Relaxed structures from a DFT study of Ga on Si's site next to S on Si's site in Si (Fd-3m)

They can include metastable forms and reference structures, such as a clean host or a free molecule. Learned potentials proposed many of the starting structures, and made any amorphous part.

A periodic cell (GaSSi254, charge +1), relaxed in HSE06:
256
Lattice="-10.8781 10.8781 10.8781 10.8781 -10.8781 10.8781 10.8781 10.8781 -10.8781" pbc="T T T"
Si 9.518 9.518 -9.519
Si 10.881 8.162 -8.16
Si 8.159 10.876 -8.158
Si 9.527 6.807 -6.797
Si 6.803 9.518 -6.794
Si 5.441 5.443 -5.435
Si 10.879 5.441 -5.438
Si 8.167 8.159 -5.431
Si 13.597 8.157 -5.446
Si 4.08 4.086 -4.072
Si 9.522 4.083 -4.075
Si 14.962 4.081 -4.078
Si 6.801 6.802 -4.076
Si 12.241 6.802 -4.081
Si 4.079 9.517 -4.079
Si 9.528 9.523 -4.068
Si 6.79 12.239 -4.088
Si 5.441 2.723 -2.715
Si 10.879 2.72 -2.718
Si 2.72 5.444 -2.715
Si 8.161 5.441 -2.717
Si 13.59 5.438 -2.72
Si 5.438 8.159 -2.718
Si 10.893 8.153 -2.704
Si 2.721 10.879 -2.72
Si 8.145 10.88 -2.73
Si 5.438 13.606 -2.729
Si 2.717 16.307 -2.706
Si 4.08 1.361 -1.359
Si 9.527 1.361 -1.351
Si 1.362 4.076 -1.363
Si 6.801 4.082 -1.356
Si 12.241 4.078 -1.356
Si 17.686 4.067 -1.369
Si 4.079 6.802 -1.357
Si 9.518 6.804 -1.354
Si 1.364 9.517 -1.361
Si 6.796 9.52 -1.36
Si 4.079 12.242 -1.364
Si 9.497 12.242 -1.38
Si 1.358 14.948 -1.351
Si 4.077 17.676 -1.357
Si 1.358 20.395 -1.359
Si -0.001 -0.001 0
Si 5.441 0.003 0.001
Si 10.881 -0.002 0.004
Si 16.314 -0.003 0.003
Si 2.72 2.72 0
Si 8.167 2.728 0.001
Si 13.597 2.712 -0.001
Si 19.04 2.713 0
Si 0.006 5.435 0
Si 5.438 5.44 0.001
Si 16.321 5.415 -0.004
Si 10.893 5.454 -0.005
Si 13.599 8.126 -0.032
Si 2.722 8.161 0.003
Si 8.155 8.161 0.003
Si 0.007 10.878 -0.001
Si 5.438 10.881 -0.002
Si 10.846 10.896 -0.01
Si 2.721 13.594 0.004
Si 2.716 19.035 0.001
Si 4.077 -1.358 1.358
Si 9.518 -1.361 1.36
Si 14.955 -1.362 1.362
Si 1.357 1.362 1.358
Si 6.803 1.364 1.359
Si 12.238 1.356 1.363
Si 17.678 1.355 1.359
Si 4.079 4.079 1.359
Si 9.528 4.09 1.365
Si 14.957 4.067 1.36
Si 1.364 6.798 1.359
Si 6.796 6.798 1.362
Si 12.242 6.811 1.397
Si -1.348 9.518 1.36
Si 4.081 9.521 1.362
Si 9.513 9.52 1.362
Si 1.363 12.237 1.363
Si 6.798 12.239 1.358
Si 4.08 14.957 1.36
Si 1.355 17.672 1.359
Si 5.436 -2.717 2.717
Si 10.878 -2.72 2.719
Si 16.319 -2.719 2.723
Si 2.717 0.002 2.717
Si 8.159 0 2.718
Si 13.595 -0.003 2.722
Si -0.003 2.721 2.721
Si 5.435 2.716 2.718
Si 10.877 2.717 2.72
Si 16.318 2.712 2.72
Si -2.719 5.438 2.727
Si 2.721 5.438 2.72
Si 8.145 5.429 2.721
Si 13.596 5.42 2.721
Si 10.846 8.148 2.737
Si 0.007 8.157 2.72
Si 5.438 8.157 2.723
Si -2.701 10.879 2.721
Si 2.722 10.88 2.722
Si 8.155 10.88 2.722
Si 0.002 13.598 2.72
Si 5.439 13.598 2.719
Si -2.71 16.33 2.721
Si 2.719 16.316 2.718
Si 14.959 -4.079 4.081
Si 1.36 -1.357 4.076
Si 6.8 -1.361 4.075
Si 12.235 -1.362 4.082
Si -1.362 1.361 4.078
Si 4.076 1.359 4.076
Si 9.516 1.358 4.081
Si 14.954 1.356 4.079
Si 1.358 4.081 4.078
Si 6.79 4.07 4.081
Si 12.229 4.072 4.088
Si 17.673 4.078 4.076
Si -1.359 6.802 4.076
Si 4.079 6.794 4.084
Si 9.497 6.779 4.084
Si 14.92 6.81 4.075
Si 1.363 9.522 4.079
Si 6.798 9.517 4.081
Si 12.206 9.455 4.111
Si -1.354 12.246 4.088
Si 4.081 12.241 4.082
Si -4.06 14.978 4.084
Si 1.361 14.96 4.081
Si 8.162 -2.72 5.433
Si 13.598 -2.72 5.439
Si -0.001 0 5.437
Si 5.44 0 5.432
Si 10.876 0.001 5.441
Si 16.313 -0.002 5.436
Si -2.722 2.72 5.438
Si 2.719 2.72 5.437
Si 8.157 2.718 5.44
Si 13.597 2.717 5.44
Si -0.001 5.441 5.438
Si 5.438 5.43 5.447
Si 10.873 5.436 5.444
Si -2.735 8.153 5.424
Si 2.721 8.162 5.436
Si 8.154 8.156 5.443
Si 0.002 10.878 5.44
Si 5.439 10.877 5.439
Si 10.873 10.867 5.444
Si -2.717 13.603 5.444
Si 2.718 13.6 5.441
Si 5.439 16.314 5.433
Si 13.58 8.148 5.471
Si -5.429 10.896 5.471
Si 6.808 -4.089 6.787
Si 12.24 -4.083 6.796
Si 4.079 -1.36 6.787
Si 9.517 -1.365 6.8
Si 1.351 1.368 6.792
Si 6.795 1.356 6.797
Si 12.236 1.358 6.801
Si -1.364 4.083 6.795
Si 4.074 4.069 6.81
Si 9.514 4.075 6.803
Si 14.952 4.09 6.789
Si -4.085 6.804 6.8
Si 1.358 6.807 6.79
Si 6.795 6.796 6.802
Si 12.233 6.779 6.82
Si -6.801 9.52 6.804
Si -1.371 9.523 6.789
Si 4.08 9.518 6.799
Si 9.511 9.517 6.806
Si -4.06 12.242 6.82
Si 1.361 12.239 6.801
Si 6.802 12.235 6.796
Si 5.443 -2.724 8.135
Si 2.718 0.001 8.14
Si 2.717 5.452 8.148
Si -0.009 8.159 8.15
Si 8.164 -5.445 8.153
Si 10.884 -2.72 8.155
Si 8.159 0.007 8.158
Si -0.006 2.725 8.156
Si 5.444 2.704 8.174
Si 10.877 2.718 8.161
Si -2.722 5.441 8.156
Si 8.156 5.436 8.161
Si -5.443 8.161 8.162
Si 5.438 8.159 8.16
Si 10.874 8.156 8.163
Si -8.161 10.88 8.162
Si -2.71 10.88 8.172
Si 2.719 10.876 8.158
Si 8.153 10.877 8.164
Si 5.439 13.592 8.155
Si 4.112 -4.094 9.504
Si 9.53 -4.089 9.509
Si 6.813 -1.393 9.504
Si 1.364 -1.322 9.53
Si 4.041 1.355 9.53
Si 9.52 1.356 9.522
Si -4.083 4.082 9.516
Si 1.355 4.1 9.498
Si 6.793 4.08 9.524
Si -1.363 6.802 9.516
Si 4.077 6.801 9.518
Si 9.515 6.796 9.522
Si -4.079 9.52 9.521
Si 1.355 9.518 9.514
Si 6.796 9.518 9.521
Si 4.08 12.234 9.517
Si 5.471 -0.002 10.846
Si 8.182 -2.724 10.874
Si -2.724 2.723 10.876
Si 8.143 2.704 10.873
Si 2.701 2.751 10.868
Si -5.44 5.44 10.879
Si -0.004 5.443 10.876
Si 5.436 5.442 10.881
Si 10.87 5.43 10.879
Si -2.721 8.159 10.879
Si 2.716 8.159 10.876
Si 8.157 8.159 10.879
Si 9.517 -6.798 12.233
Si 6.813 -4.094 12.205
S 4.145 -1.426 12.172
Si 1.328 1.391 12.175
Si -1.367 4.086 12.237
Si 4.077 4.084 12.24
Si 9.507 4.069 12.243
Si -4.083 6.802 12.238
Si 1.358 6.799 12.237
Si 6.799 6.801 12.24
Si 6.787 1.355 12.276
Si 5.471 -2.752 13.596
Si -0.005 2.724 13.587
Si 5.449 2.751 13.616
Si -2.725 5.444 13.597
Si 2.717 5.442 13.6
Ga 2.619 0.1 13.698
Si 6.787 -1.322 14.953
Si -1.353 1.355 14.953
Si 4.142 1.391 14.989
Si -4.076 4.076 14.955
Si 1.364 4.072 14.953
Si -6.798 6.798 14.953
Si -1.357 6.795 14.955
Si 5.444 -5.424 16.302
Si -2.715 2.715 16.313
Si 2.73 2.724 16.322
Si 0.004 5.434 16.313
Si 1.364 1.355 17.67
Si -1.355 4.074 17.672
Si 0.004 2.715 19.032
Si -1.357 1.357 20.393

A periodic cell (GaSSi254, net moment 1 μB), relaxed in HSE06:
256
Lattice="-10.8781 10.8781 10.8781 10.8781 -10.8781 10.8781 10.8781 10.8781 -10.8781" pbc="T T T"
Si 9.517 9.517 -9.519
Si 10.877 8.158 -8.16
Si 8.157 10.878 -8.159
Si 9.518 6.798 -6.8
Si 6.798 9.519 -6.8
Si 10.877 5.44 -5.44
Si 16.314 5.437 -5.437
Si 8.158 8.161 -5.441
Si 5.466 10.895 -5.424
Si 9.515 4.082 -4.082
Si 14.956 4.076 -4.075
Si 6.794 6.804 -4.084
Si 12.237 6.8 -4.08
Si 4.084 9.545 -4.084
Si 9.519 9.519 -4.079
Si 6.818 12.24 -4.059
Si 4.081 14.977 -4.059
Si 5.436 2.722 -2.723
Si 10.874 2.722 -2.722
Si 16.311 2.713 -2.711
Si 2.723 5.441 -2.721
Si 8.154 5.443 -2.723
Si 13.595 5.44 -2.721
Si 5.429 8.159 -2.727
Si 10.877 8.159 -2.72
Si 2.724 10.883 -2.711
Si 8.171 10.879 -2.707
Si 5.443 13.602 -2.716
Si 2.72 16.33 -2.707
Si 4.077 1.361 -1.362
Si 20.392 1.359 -1.357
Si 6.794 4.083 -1.363
Si 12.237 4.081 -1.362
Si 17.672 4.075 -1.356
Si 4.076 6.803 -1.361
Si 9.515 6.801 -1.362
Si 14.956 6.794 -1.357
Si 1.361 9.52 -1.357
Si 6.795 9.521 -1.362
Si 4.085 12.244 -1.354
Si 1.362 14.954 -1.362
Si 14.951 1.353 -1.347
Si -0.002 0 0
Si 5.436 0.001 -0.002
Si 2.718 2.721 -0.001
Si 8.154 2.724 -0.005
Si 13.58 2.714 0.006
Si 19.028 2.713 0.006
Si -0.002 5.437 0.003
Si 5.436 5.442 -0.002
Si 10.874 5.442 -0.003
Si 16.311 5.43 0.006
Si 2.718 8.159 0.003
Si 8.155 8.16 -0.002
Si 13.597 8.157 0
Si 0 10.877 0.003
Si 5.44 10.879 0.002
Si 2.72 13.599 0.002
Si 0.001 16.313 -0.002
Si 12.176 1.376 1.343
Si 4.078 -1.356 1.361
Si 9.523 -1.334 1.355
Si 1.357 1.361 1.358
Si 6.793 1.366 1.354
Si 17.663 1.353 1.366
Si 4.077 4.082 1.358
Si 9.498 4.099 1.357
Si 14.951 4.066 1.366
Si 1.357 6.799 1.361
Si 6.79 6.807 1.359
Si 12.236 6.798 1.359
Si -1.36 9.517 1.361
Si 4.077 9.522 1.361
Si 9.517 9.518 1.359
Si 1.363 12.236 1.361
Si 6.801 12.239 1.362
Si -1.352 14.949 1.359
Si 4.08 14.96 1.361
Si 1.359 17.676 1.359
Si 5.436 -2.719 2.72
Si 2.717 0.001 2.718
Si 8.15 0.004 2.715
Ga 13.655 0.058 2.662
Si -0.002 2.72 2.72
Si 5.436 2.721 2.718
Si 10.863 2.746 2.703
Si 16.311 2.714 2.737
Si -2.718 5.44 2.722
Si 2.719 5.439 2.72
Si 13.598 5.438 2.719
Si 8.146 5.451 2.719
Si 0.001 8.16 2.721
Si 5.434 8.163 2.721
Si 10.877 8.158 2.719
Si -2.72 10.878 2.72
Si 2.72 10.879 2.722
Si 8.159 10.878 2.72
Si 0.004 13.593 2.721
Si 5.44 13.599 2.72
Si -2.708 16.305 2.719
Si 2.719 16.318 2.72
Si 4.078 -4.079 4.081
Si 9.512 -4.086 4.094
Si 1.358 -1.359 4.078
Si 6.796 -1.358 4.078
Si -1.361 1.36 4.081
Si 4.078 1.358 4.076
Si 9.524 1.364 4.053
Si 14.973 1.376 4.141
Si -4.078 4.081 4.08
Si 1.359 4.079 4.079
Si 6.801 4.076 4.077
Si 12.239 4.079 4.078
Si -1.359 6.8 4.08
Si 4.08 6.798 4.08
Si 9.517 6.799 4.078
Si -4.08 9.518 4.079
Si 1.36 9.519 4.081
Si 6.798 9.519 4.08
Si -1.361 12.239 4.08
Si 4.08 12.239 4.081
Si 1.36 14.957 4.08
S 12.165 -1.432 4.152
Si 16.307 -5.431 5.439
Si 2.717 -2.718 5.438
Si 8.15 -2.721 5.441
Si -0.001 0.001 5.439
Si 5.436 -0.001 5.438
Si -2.717 2.722 5.442
Si 2.718 2.715 5.435
Si 8.166 2.71 5.439
Si -5.436 5.442 5.442
Si 0.001 5.44 5.439
Si 5.441 5.435 5.437
Si 10.88 5.439 5.437
Si -2.719 8.16 5.439
Si 2.72 8.158 5.439
Si 8.159 8.158 5.438
Si -0.001 10.879 5.439
Si 5.439 10.878 5.441
Si -2.724 13.6 5.437
Si 2.719 13.598 5.441
Si 8.156 13.595 5.441
Si 13.638 -2.762 5.483
Si 10.835 0.04 5.482
Si 13.614 2.746 5.454
Si 9.514 -6.803 6.803
Si 6.794 -4.083 6.803
Si 12.223 -4.086 6.805
Si 4.078 -1.362 6.799
Si 9.512 -1.374 6.805
Si 1.359 1.36 6.8
Si 6.8 1.357 6.795
Si 12.264 1.364 6.794
Si -1.357 4.082 6.802
Si 4.08 4.07 6.791
Si 9.523 4.075 6.794
Si -4.077 6.801 6.802
Si 1.36 6.798 6.798
Si 6.801 6.796 6.796
Si 12.238 6.799 6.799
Si -6.799 9.518 6.8
Si -1.361 9.519 6.798
Si 4.079 9.517 6.8
Si 9.519 9.518 6.798
Si -4.089 12.239 6.791
Si 1.358 12.238 6.8
Si 6.796 12.237 6.803
Si 2.72 5.426 8.146
Si -2.733 10.879 8.146
Si 10.876 -8.161 8.161
Si 8.155 -5.442 8.162
Si 5.436 -2.722 8.161
Si 10.876 -2.721 8.167
Si 2.719 0 8.158
Si 8.16 0.003 8.157
Si 0.001 2.722 8.162
Si 5.441 2.716 8.155
Si 10.878 2.71 8.151
Si -2.716 5.443 8.163
Si 8.162 5.435 8.155
Si -5.437 8.16 8.162
Si 0.002 8.161 8.159
Si 5.442 8.155 8.156
Si 10.879 8.158 8.158
Si -8.16 10.878 8.158
Si 2.719 10.878 8.159
Si 8.16 10.876 8.157
Si 12.235 -6.798 9.517
Si 9.514 -4.083 9.523
Si 1.36 -1.361 9.519
Si 6.8 -1.363 9.517
Si -1.352 1.361 9.527
Si 4.08 1.358 9.516
Si 9.522 1.357 9.517
Si -4.076 4.083 9.523
Si 1.362 4.082 9.522
Si 6.802 4.075 9.515
Si -6.798 6.807 9.527
Si -1.355 6.804 9.523
Si 4.081 6.779 9.499
Si 9.521 6.796 9.516
Si -9.52 9.519 9.519
Si -4.077 9.521 9.521
Si 1.36 9.519 9.519
Si 6.801 9.517 9.516
Si -1.38 12.24 9.499
Si 8.156 -2.722 10.881
Si 0.004 -0.001 10.883
Si 5.44 -0.001 10.877
Si -2.717 2.722 10.881
Si 2.72 2.717 10.877
Si 8.161 2.716 10.876
Si -5.437 5.442 10.881
Si 0 5.447 10.888
Si 5.443 5.435 10.874
Si 2.736 8.143 10.851
Si -8.16 8.163 10.883
Si -2.712 8.159 10.888
Si 8.161 8.155 10.875
Si -0.016 10.895 10.851
Si 5.433 10.86 10.884
Si 9.513 -6.802 12.239
Si 6.796 -4.084 12.239
Si 4.08 -1.362 12.236
Si 1.363 1.359 12.24
Si 6.801 1.358 12.237
Si -1.356 4.081 12.241
Si 4.085 4.074 12.232
Si -4.078 6.803 12.241
Si 1.385 6.804 12.233
Si 6.818 6.779 12.236
Si 4.095 9.457 12.222
Si 5.439 -2.721 13.598
Si 2.72 -0.002 13.596
Si 0 2.717 13.599
Si 5.44 2.717 13.596
Si -2.718 5.441 13.594
Si 2.724 5.431 13.593
Si -0.044 8.116 13.557
Si 5.466 8.143 13.581
Si 4.083 6.805 14.931
Si 4.079 -4.08 14.959
Si 1.36 -1.361 14.957
Si -1.36 1.359 14.959
Si 4.077 1.359 14.954
Si -4.078 4.081 14.96
Si 1.361 4.077 14.956
Si 6.795 4.082 14.955
Si 2.72 -2.72 16.318
Si 0.001 -0.002 16.316
Si 5.434 -0.001 16.313
Si 2.718 2.717 16.317
Si -0.002 5.432 16.319
Si 1.357 1.359 17.677
Si 4.076 4.081 17.673

A periodic cell (GaSSi254, charge +1), relaxed in DD-r2SCAN (8.5% exact exchange):
256
Lattice="-10.8755 10.8755 10.8755 10.8755 -10.8755 10.8755 10.8755 10.8755 -10.8755" pbc="T T T"
Si 9.515 9.516 -9.516
Si 10.878 8.16 -8.158
Si 8.156 10.874 -8.156
Si 9.524 6.805 -6.795
Si 6.801 9.516 -6.792
Si 9.513 12.236 -6.798
Si 5.438 5.441 -5.434
Si 10.876 5.439 -5.437
Si 8.164 8.157 -5.429
Si 13.593 8.156 -5.444
Si 4.078 4.084 -4.072
Si 9.519 4.082 -4.074
Si 14.957 4.08 -4.076
Si 6.799 6.8 -4.075
Si 12.237 6.801 -4.079
Si 4.077 9.515 -4.078
Si 9.524 9.521 -4.067
Si 6.788 12.237 -4.086
Si 5.438 2.722 -2.715
Si 10.876 2.72 -2.717
Si 2.719 5.442 -2.714
Si 8.158 5.44 -2.716
Si 13.586 5.437 -2.719
Si 5.436 8.158 -2.717
Si 10.889 8.151 -2.704
Si 2.72 10.876 -2.719
Si 8.143 10.877 -2.728
Si 5.436 13.602 -2.727
Si 2.716 16.304 -2.706
Si 4.079 1.361 -1.358
Si 9.524 1.361 -1.351
Si 1.361 4.075 -1.362
Si 6.799 4.081 -1.356
Si 12.237 4.077 -1.356
Si 17.681 4.067 -1.368
Si 4.078 6.8 -1.356
Si 9.514 6.802 -1.354
Si 1.362 9.515 -1.36
Si 6.794 9.518 -1.36
Si 4.078 12.239 -1.364
Si 9.495 12.239 -1.378
Si 1.357 14.945 -1.351
Si 4.076 17.672 -1.357
Si 1.357 20.39 -1.358
Si -0.001 0 0
Si 5.438 0.003 0.001
Si 10.878 -0.002 0.004
Si 16.31 -0.003 0.003
Si 2.718 2.719 0
Si 8.164 2.727 0.001
Si 13.593 2.712 -0.001
Si 19.034 2.713 0
Si 0.005 5.435 0
Si 5.436 5.439 0.001
Si 16.316 5.415 -0.004
Si 10.889 5.452 -0.005
Si 13.592 8.124 -0.033
Si 2.721 8.159 0.003
Si 8.152 8.16 0.004
Si 0.006 10.876 -0.001
Si 5.436 10.879 -0.001
Si 10.844 10.893 -0.009
Si 2.72 13.591 0.004
Si 2.714 19.03 0.001
Si 4.075 -1.357 1.358
Si 9.515 -1.36 1.36
Si 14.95 -1.361 1.362
Si 1.355 1.362 1.358
Si 6.801 1.364 1.359
Si 12.234 1.356 1.363
Si 17.673 1.355 1.359
Si 4.077 4.078 1.359
Si 9.525 4.089 1.365
Si 14.953 4.067 1.36
Si 1.362 6.796 1.359
Si 6.794 6.796 1.362
Si 12.238 6.809 1.396
Si -1.349 9.516 1.36
Si 4.079 9.518 1.362
Si 9.51 9.518 1.362
Si 1.362 12.234 1.363
Si 6.795 12.236 1.359
Si 4.078 14.954 1.36
Si 1.354 17.668 1.359
Si 5.434 -2.716 2.717
Si 10.874 -2.719 2.719
Si 16.314 -2.719 2.723
Si 2.715 0.002 2.717
Si 8.156 0.001 2.717
Si 13.591 -0.003 2.722
Si -0.003 2.721 2.72
Si 5.433 2.716 2.718
Si 10.874 2.717 2.72
Si 16.313 2.712 2.72
Si -2.719 5.437 2.727
Si 2.72 5.437 2.72
Si 8.143 5.428 2.721
Si 13.592 5.42 2.72
Si 10.844 8.147 2.737
Si 0.006 8.156 2.72
Si 5.436 8.155 2.723
Si -2.702 10.877 2.72
Si 2.72 10.878 2.722
Si 8.153 10.877 2.721
Si 0.001 13.595 2.72
Si 5.437 13.595 2.719
Si -2.711 16.325 2.721
Si 2.717 16.313 2.717
Si 14.954 -4.078 4.08
Si 1.359 -1.356 4.076
Si 6.797 -1.361 4.075
Si 12.231 -1.362 4.082
Si 4.074 1.359 4.076
Si 9.513 1.358 4.08
Si 14.95 1.356 4.078
Si 1.357 4.081 4.077
Si 6.788 4.07 4.08
Si 12.226 4.072 4.087
Si 17.668 4.077 4.076
Si -1.359 6.801 4.076
Si 4.078 6.793 4.083
Si 9.495 6.778 4.083
Si 14.916 6.809 4.074
Si 1.362 9.519 4.078
Si 6.795 9.515 4.08
Si 12.207 9.457 4.106
Si -1.354 12.243 4.087
Si 4.079 12.238 4.082
Si -4.061 14.974 4.083
Si 1.36 14.956 4.08
Si 8.159 -2.719 5.433
Si 13.594 -2.719 5.438
Si -0.002 0 5.436
Si 5.438 0 5.431
Si 10.872 0.001 5.44
Si 16.309 -0.002 5.435
Si -2.722 2.72 5.437
Si 2.717 2.719 5.436
Si 8.154 2.718 5.439
Si 13.593 2.717 5.439
Si -0.002 5.439 5.437
Si 5.436 5.429 5.446
Si 10.869 5.435 5.443
Si -2.735 8.151 5.424
Si 2.72 8.16 5.435
Si 8.152 8.155 5.442
Si 0.001 10.876 5.439
Si 5.437 10.875 5.438
Si 10.871 10.865 5.441
Si -2.717 13.6 5.443
Si 2.717 13.597 5.44
Si 5.437 16.31 5.433
Si 13.576 8.147 5.468
Si -5.43 10.893 5.468
Si 6.805 -4.087 6.786
Si 12.236 -4.082 6.795
Si 4.077 -1.36 6.786
Si 9.513 -1.364 6.799
Si 1.351 1.367 6.791
Si 6.793 1.356 6.796
Si 12.233 1.358 6.8
Si -1.364 4.082 6.793
Si 4.072 4.069 6.808
Si 9.511 4.074 6.801
Si 14.948 4.089 6.788
Si -4.085 6.802 6.798
Si 1.357 6.805 6.789
Si 6.793 6.794 6.801
Si 12.23 6.778 6.817
Si -6.8 9.518 6.802
Si -1.371 9.521 6.788
Si 4.078 9.516 6.797
Si 9.509 9.515 6.804
Si -4.061 12.239 6.817
Si 1.36 12.236 6.8
Si 6.8 12.233 6.794
Si 5.441 -2.723 8.134
Si 2.717 0.001 8.139
Si 2.716 5.45 8.148
Si -0.009 8.157 8.148
Si 8.161 -5.443 8.152
Si 10.88 -2.719 8.154
Si 8.156 0.007 8.156
Si -0.006 2.724 8.154
Si 5.442 2.704 8.172
Si 10.874 2.718 8.159
Si -2.722 5.44 8.155
Si 8.153 5.435 8.159
Si -5.442 8.16 8.16
Si 5.436 8.157 8.158
Si 10.871 8.155 8.161
Si -8.16 10.877 8.16
Si -2.711 10.877 8.169
Si 2.717 10.874 8.156
Si 8.151 10.874 8.161
Si 5.437 13.589 8.154
Si 4.109 -4.092 9.503
Si 9.526 -4.087 9.507
Si 6.81 -1.391 9.503
Si 1.363 -1.323 9.528
Si 4.041 1.355 9.528
Si 9.516 1.356 9.52
Si -4.083 4.081 9.514
Si 1.354 4.098 9.498
Si 6.791 4.079 9.522
Si -1.364 6.8 9.514
Si 4.076 6.8 9.516
Si 9.512 6.794 9.52
Si -4.079 9.518 9.519
Si 1.354 9.516 9.512
Si 6.794 9.516 9.519
Si 4.078 12.231 9.515
Si 5.47 0.001 10.843
Si 8.179 -2.723 10.872
Si -2.724 2.722 10.874
Si 2.7 2.749 10.867
Si 8.141 2.704 10.87
Si -5.44 5.439 10.876
Si -0.005 5.441 10.874
Si 5.434 5.441 10.879
Si 10.866 5.429 10.877
Si -2.721 8.158 10.876
Si 2.714 8.157 10.874
Si 8.154 8.157 10.877
Si 9.513 -6.796 12.231
Si 6.809 -4.092 12.204
S 4.139 -1.421 12.174
Si 1.331 1.387 12.177
Si -1.367 4.084 12.234
Si 4.075 4.083 12.237
Si 9.504 4.069 12.241
Si -4.082 6.8 12.235
Si 1.357 6.798 12.234
Si 6.797 6.8 12.237
Si 6.784 1.355 12.272
Si 5.47 -2.752 13.596
Si -0.004 2.722 13.585
Si 5.446 2.749 13.612
Si -2.724 5.442 13.594
Si 2.716 5.44 13.597
Ga 2.617 0.101 13.696
Si 6.784 -1.323 14.95
Si -1.353 1.355 14.95
Si 4.136 1.387 14.981
Si -4.076 4.075 14.952
Si 1.363 4.071 14.95
Si -6.797 6.796 14.95
Si -1.357 6.794 14.952
Si 5.442 -5.423 16.299
Si -2.715 2.715 16.309
Si 2.728 2.722 16.317
Si 0.003 5.433 16.309
Si 1.362 1.355 17.666
Si -1.355 4.073 17.668
Si 0.003 2.715 19.028
Si -1.357 1.357 20.389
